DFT results

| Compound | Symmetry | Case | Theory | Result |
|---|---|---|---|---|
| monoclinic Ca$_2$Ti$_3$O$_8$ | C2/m | - | a learned potential, harmonic, on a structure that the potential relaxed and DFT didn't | lowest Γ-point optical phonon frequency from a machine-learned potential (negative if imaginary) 95 1/cm; MLIP highest zone-center phonon frequency without the non-analytical correction 709 1/cm; minimum phonon frequency over cell-doubling q-points with a machine-learned interatomic potential (negative values denote imaginary frequencies) 57 1/cm; frequency of the most unstable phonon mode with a machine-learned interatomic potential (negative, or 0 if all modes are stable) 0 1/cm; MLIP maximum phonon frequency 828 1/cm; ⟨ω$_{ph}$⟩ (ML potential) 382 1/cm |
| cubic ScPt$_3$ | Pm-3m | element: Sc | a learned potential, harmonic, on a structure that the potential relaxed and DFT didn't | lowest Γ-point optical phonon frequency from a machine-learned potential (negative if imaginary) 129 1/cm; MLIP highest zone-center phonon frequency without the non-analytical correction 245 1/cm; minimum phonon frequency over cell-doubling q-points with a machine-learned interatomic potential (negative values denote imaginary frequencies) 93 1/cm; frequency of the most unstable phonon mode with a machine-learned interatomic potential (negative, or 0 if all modes are stable) 0 1/cm; MLIP maximum phonon frequency 276 1/cm; ⟨ω$_{ph}$⟩ (ML potential) 155 1/cm |
| cubic BaLaMgAuO$_6$ | F-43m | element: Au | a learned potential, harmonic, on a structure that the potential relaxed and DFT didn't | lowest Γ-point optical phonon frequency from a machine-learned potential (negative if imaginary) -184 1/cm; MLIP highest zone-center phonon frequency without the non-analytical correction 755 1/cm; minimum phonon frequency over cell-doubling q-points with a machine-learned interatomic potential (negative values denote imaginary frequencies) -138 1/cm; frequency of the most unstable phonon mode with a machine-learned interatomic potential (negative, or 0 if all modes are stable) -184 1/cm; MLIP maximum phonon frequency 784 1/cm |
| orthorhombic CaPd$_3$H$_4$ | Pbam | - | a learned potential, harmonic, on a structure that the potential relaxed and DFT didn't | lowest Γ-point optical phonon frequency from a machine-learned potential (negative if imaginary) -261 1/cm; MLIP highest zone-center phonon frequency without the non-analytical correction 1523 1/cm; minimum phonon frequency over cell-doubling q-points with a machine-learned interatomic potential (negative values denote imaginary frequencies) -298 1/cm; frequency of the most unstable phonon mode with a machine-learned interatomic potential (negative, or 0 if all modes are stable) -298 1/cm; MLIP maximum phonon frequency 1531 1/cm |
| monoclinic Na$_2$MgMnF$_6$ | P2$_1$/c | - | a learned potential, harmonic, on a structure that the potential relaxed and DFT didn't | lowest Γ-point optical phonon frequency from a machine-learned potential (negative if imaginary) 69 1/cm; MLIP highest zone-center phonon frequency without the non-analytical correction 495 1/cm; minimum phonon frequency over cell-doubling q-points with a machine-learned interatomic potential (negative values denote imaginary frequencies) 60 1/cm; frequency of the most unstable phonon mode with a machine-learned interatomic potential (negative, or 0 if all modes are stable) 0 1/cm; MLIP maximum phonon frequency 543 1/cm; ⟨ω$_{ph}$⟩ (ML potential) 259 1/cm |
| tetragonal Ba$_4$NiO$_5$ | P4/nmm | - | a learned potential, harmonic, on a structure that the potential relaxed and DFT didn't | lowest Γ-point optical phonon frequency from a machine-learned potential (negative if imaginary) 32 1/cm; MLIP highest zone-center phonon frequency without the non-analytical correction 537 1/cm; minimum phonon frequency over cell-doubling q-points with a machine-learned interatomic potential (negative values denote imaginary frequencies) 16 1/cm; frequency of the most unstable phonon mode with a machine-learned interatomic potential (negative, or 0 if all modes are stable) 0 1/cm; MLIP maximum phonon frequency 597 1/cm; ⟨ω$_{ph}$⟩ (ML potential) 205 1/cm |
| CoSnNb2O8 | C2/m | - | a learned potential, harmonic, on a structure that the potential relaxed and DFT didn't | lowest Γ-point optical phonon frequency from a machine-learned potential (negative if imaginary) 65 1/cm; MLIP highest zone-center phonon frequency without the non-analytical correction 822 1/cm; minimum phonon frequency over cell-doubling q-points with a machine-learned interatomic potential (negative values denote imaginary frequencies) 48 1/cm; frequency of the most unstable phonon mode with a machine-learned interatomic potential (negative, or 0 if all modes are stable) 0 1/cm; MLIP maximum phonon frequency 846 1/cm; ⟨ω$_{ph}$⟩ (ML potential) 378 1/cm |
| rhombohedral KNa$_4$LiAl$_2$F$_{12}$ | R3 | - | a learned potential, harmonic, on a structure that the potential relaxed and DFT didn't | lowest Γ-point optical phonon frequency from a machine-learned potential (negative if imaginary) 62 1/cm; MLIP highest zone-center phonon frequency without the non-analytical correction 688 1/cm; minimum phonon frequency over cell-doubling q-points with a machine-learned interatomic potential (negative values denote imaginary frequencies) 35 1/cm; frequency of the most unstable phonon mode with a machine-learned interatomic potential (negative, or 0 if all modes are stable) 0 1/cm; MLIP maximum phonon frequency 690 1/cm; ⟨ω$_{ph}$⟩ (ML potential) 292 1/cm |
| Na2PdH4 | I4/mmm | - | a learned potential, harmonic, on a structure that the potential relaxed and DFT didn't | lowest Γ-point optical phonon frequency from a machine-learned potential (negative if imaginary) 146 1/cm; MLIP highest zone-center phonon frequency without the non-analytical correction 1926 1/cm; minimum phonon frequency over cell-doubling q-points with a machine-learned interatomic potential (negative values denote imaginary frequencies) 50 1/cm; frequency of the most unstable phonon mode with a machine-learned interatomic potential (negative, or 0 if all modes are stable) 0 1/cm; MLIP maximum phonon frequency 1934 1/cm; ⟨ω$_{ph}$⟩ (ML potential) 662 1/cm |
| monoclinic V$_6$C$_5$ | C2/m | element: V | a learned potential, harmonic, on a structure that the potential relaxed and DFT didn't | lowest Γ-point optical phonon frequency from a machine-learned potential (negative if imaginary) 236 1/cm; MLIP highest zone-center phonon frequency without the non-analytical correction 797 1/cm; minimum phonon frequency over cell-doubling q-points with a machine-learned interatomic potential (negative values denote imaginary frequencies) 162 1/cm; frequency of the most unstable phonon mode with a machine-learned interatomic potential (negative, or 0 if all modes are stable) 0 1/cm; MLIP maximum phonon frequency 803 1/cm; ⟨ω$_{ph}$⟩ (ML potential) 461 1/cm |
| tetragonal CaSnF$_4$ | P4/nmm | - | a learned potential, harmonic, on a structure that the potential relaxed and DFT didn't | lowest Γ-point optical phonon frequency from a machine-learned potential (negative if imaginary) 81 1/cm; MLIP highest zone-center phonon frequency without the non-analytical correction 453 1/cm; minimum phonon frequency over cell-doubling q-points with a machine-learned interatomic potential (negative values denote imaginary frequencies) -28 1/cm; frequency of the most unstable phonon mode with a machine-learned interatomic potential (negative, or 0 if all modes are stable) -28 1/cm; MLIP maximum phonon frequency 500 1/cm |
| CrNbO4 | P-421m | - | a learned potential, harmonic, on a structure that the potential relaxed and DFT didn't | lowest Γ-point optical phonon frequency from a machine-learned potential (negative if imaginary) 121 1/cm; MLIP highest zone-center phonon frequency without the non-analytical correction 851 1/cm; minimum phonon frequency over cell-doubling q-points with a machine-learned interatomic potential (negative values denote imaginary frequencies) 53 1/cm; frequency of the most unstable phonon mode with a machine-learned interatomic potential (negative, or 0 if all modes are stable) 0 1/cm; MLIP maximum phonon frequency 851 1/cm; ⟨ω$_{ph}$⟩ (ML potential) 401 1/cm |